formula & symmetry & system & method & remark & formation energy per atom [eV atom⁻¹] \\
\hline
Sc8C2N2Se3S & #12 & - & DFT-PBEsol & - & -1.6 \\
NiRu4Zr5 & #123 & - & r²SCAN+rVV10 & doubtful: it includes the strain energy of another functional's geometry & -0.6 \\
arsenopyrite-type FeAsSe & - & - & DFT-r2SCAN & - & -0.2 \\
Te2Se & R3m & sheet, 1 layer & rVV10 & - & 0.2 \\
Sr3SiN3 & R-3 & - & DFT-PBEsol & - & -1.0 \\
Hf2Zr3TiFeSe2 & Cm & - & DFT-HSE06 & doubtful: it includes the strain energy of another functional's geometry & -0.5 \\
PtV3N & #12 & - & r²SCAN+SOC & doubtful: it includes the strain energy of another functional's geometry & -0.8 \\
Al2ZnW & #119 & - & DFT-HSE06 & doubtful: it includes the strain energy of another functional's geometry & -0.1 \\
TiHfS2Se2 & #6 & - & DFT (LDA) & doubtful: it includes the strain energy of another functional's geometry & -1.4 \\
MoTi3 & #225 & - & AM05 & doubtful & 0.0 \\
Pt2Rh2Ti3 & #12 & - & PET-OMat-S (machine-learned potential) & - & -0.8 \\
InScYN3 & #59 & - & SCAN+rVV10 & doubtful: it includes the strain energy of another functional's geometry & -1.4 \\
SrBa5SO5 & #8 & - & DFT-PBEsol & - & -2.5 \\
ZnCd2O3 & #44 & - & DFT-PBEsol & - & -1.1 \\
Ir4W3MoZr4Hf4 & #215 & - & DFT-PBEsol & - & -0.5 \\
Ga3In3P2Sb3As & #1 & - & DFT-r2SCAN & - & -0.3 \\
AlInS2 & #2 & - & r²SCAN-L & - & -1.0 \\
Bi2BaF12 & #2 & ultrathin sheet, 1 layer & rVV10 & - & -2.4 \\
ScYSb2 & #59 & - & DFT-PBEsol & - & -1.1 \\
6H-perovskite Ru2CaBa3O9 & - & - & SevenNet-0 (machine-learned potential) & not the ground state & -2.1 \\
Cr2HfVN4 & R3m & - & DFT-PBEsol & doubtful & -1.0 \\
Sn2Ti2ZrSe10 & #12 & - & PET-MAD-S 1.6 (machine-learned potential) & doubtful: it includes the strain energy of another functional's geometry & -1.0 \\
GaZnCa6 & #139 & - & MACE-MPA-0 (machine-learned potential) & - & -0.2 \\
orthorhombic InYO3 & - & - & DFT (LDA) & doubtful: it includes the strain energy of another functional's geometry & -2.8 \\
SnYLa2 & #123 & - & r²SCAN+SOC & doubtful: it includes the strain energy of another functional's geometry & -0.5 \\
Nb2Ir2In & P4/mbm & - & OFR2 & doubtful: it includes the strain energy of another functional's geometry & -0.4 \\
TaZr2Se5Te & #8 & - & r²SCAN+D3(BJ) & - & -1.2 \\
SrPo & Fm-3m & - & DFT-r2SCAN & - & -1.8 \\
InPd2Mg3 & #123 & - & DFT-r2SCAN & - & -0.5 \\
TiCuSn4 & P4/mcc & - & DFT-r2SCAN & - & 0.0 \\
GaPd2La & #166 & - & r²SCAN+SOC & - & -0.9 \\
Ni3PtGe4 & #6 & - & DFT-r2SCAN & - & -0.3 \\